[LC-ωPBE] normal Si–N bond near the interface of Si3N4 with the polar faces of Al0.25Ga0.75N, 1.1 Å into the amorphous Si3N4 from interface 2, the N face, (000-1), of Al0.25Ga0.75N against Si3N4, total charge 0, reaction: among the atoms of Si-N + a free H atom, a step that forms N-H (remark: one path at one site in one model; an end point may not be fully relaxed; the start is hardly a minimum; not checked against measurements): initial-state energy referenced to the neutral site and a free hydrogen atom = -0.12 eV